tetragonal SnGe₃Si₆ (I-4m2); HSE06; calculated bandgap: 0.87 eV